formula	space group	case	functional	remark	result
amorphous InGaZnO4 (cooled at 270 K/ps)	-	In atom (neighbours O at 2.06, 2.08, 2.12, 2.22, 2.41 and 2.44 Å; nearest metal Zn at 2.99 Å; 5.47 Å from the defect) at an O vacancy holding one H (charge 0; as H on metal; the missing O was bonded to 1 In, 1 Ga and 1 Zn; nearest metals Ga at 1.3 Å, Zn at 2.2 Å, In at 2.3 Å, In at 3.1 Å and Ga at 3.5 Å)	DFT (r2SCAN)	not checked against measurements; a learned potential made the glass; it may ionize in a larger cell; this method's Ga and In couplings were 30 to 70% too small in two measured radicals; the isotropic part lacks core polarization; this form is never the stable one in HSE06	isotropic ¹¹⁵In HFCC 77.9 MHz; ¹¹⁵In hyperfine coupling tensor principal component (smallest in magnitude) 77.3 MHz; second-strongest principal hyperfine coupling to the indium-115 nucleus 77.5 MHz; A$_{max}$(¹¹⁵In) (hyperfine principal value of largest magnitude) 78.8 MHz
wurtzite OZn	#186	substitutional gold on the zinc site, M$_{tot}$ = 1 μ_B at q = 0, M$_{tot}$ = 0 μ_B at q = -1	r2SCAN + one-dimensional multiphonon theory with HSE06 coupling	such values missed their lab check badly, and real capture can be far faster	direct multiphonon-emission cross section for conduction-band electron capture at 300 K, q = 0 1.2e-14 cm²
F_i near the a-HfO$_2$/a-InGa$_3$Zn$_2$O$_8$ interface	-	on the a-InGa$_3$Zn$_2$O$_8$ side, 5.4 Å from interface 1, bonds: 1 Ga at charge +1, 2 Zn at charge -1	DFT (r2SCAN)	one site in one model; a metastable level in HSE06; the glass itself may hold the carrier; the same calculation in HSE06 missed its lab check	thermodynamic transition level ε(0/-1) relative to the valence band maximum of amorphous InGa$_3$Zn$_2$O$_8$ 0.01 eV
SiO$_2$(101) (α-cristobalite, 4.9 single silanols/nm²)	-	band of the twist of CH2 bonded to C and Si (mixed with the rock of CH3 bonded to C; the lower in wavenumber of 2 such; one mode per cell) at the reacting site after the step O-H* + Si(nPr)Cl3 → O-Si(nPr)Cl2* + HCl, 1.6 nm² per periodic cell	DFT (PBEsol)	not checked against measurements; the product may have lower forms	out-of-plane IR intensity per cell 0.2 km/mol
amorphous In-Ga-O with In:Ga = 2:1	-	in the absence of defects	HSE06 on r2SCAN geometries	such values missed their lab check; a learned potential made the glass	mean size of the quadrupole coupling C_Q of ⁷¹Ga, highest of 8 quenched samples 20.0 MHz; 1σ inter-sample scatter of the mean ⁷¹Ga NQCC magnitude, C_Q, over 8 quenched models 1.5 MHz
amorphous Ga-Zn-O with Ga:Zn = 1:1	-	O atom (bonded to 2 Ga and 1 Zn; 3.93 Å from the defect) at interstitial H (charge +1; as a hydroxyl; nearest metals Ga at 2.4 Å, Zn at 2.5 Å, Ga at 2.6 Å, Zn at 3.1 Å and Zn at 3.1 Å)	HSE06 on r2SCAN geometries	such values missed their lab check; a learned potential made the glass; includes a lasting rearrangement of the glass	¹⁷O quadrupolar coupling constant C_Q 5.47 MHz
RuTi	#221	$\mathrm{C_{i}}$ diffusion, p(CH$_4$) = p(H$_2$) = 1 bar, assuming a dilute solution and no compound formation	r2SCAN + harmonic transition-state theory	not checked against measurements	log₁₀ of the permeability Φ (atoms m⁻¹ s⁻¹) at 100 °C -29.1; log₁₀ of the permeability Φ (atoms m⁻¹ s⁻¹) at 400 °C -3.8; log₁₀ of the permeability Φ (atoms m⁻¹ s⁻¹) at 800 °C 8.3
P diffusing outward at the Nb(110) surface	-	θ = 1.6 P atoms nm⁻², segregation from the preferred site 2.15–4.3 Å deep to the preferred surface site	rev-vdW-DF2 + harmonic transition-state theory	not checked against measurements	lg(k/s⁻¹) at 200 °C -2.7; lg(k/s⁻¹) at 300 °C 0.0; lg(k/s⁻¹) at 400 °C 1.9